thorium lead sulfide ThPbS$_{3}$ (space group P2$_{1}$/m) by HSE06 → avg. distance from Pb to its 6 NNs 2.969 Å